DFT results

GGA-PBEsol gives ZrTi$_{2}$N$_{3}$ (P$\bar{3}$m1) (under an applied pressure of 7.5 GPa) a volume change of -2.481 %.
GGA-PBEsol gives AgScF$_{4}$ (P4/mmm) (under an applied pressure of 16 GPa) a volume change of -16.42 %.
PBE+D3(BJ) predicts that MoPI (P$\bar{6}$m2) (under an applied pressure of 1.5 GPa) has a volume change of -2.135 %.
rev-vdW-DF2 gives SnNbMoSe$_{6}$ (P3m1) (under an applied pressure of 2 GPa) a volume change of -4.369 %.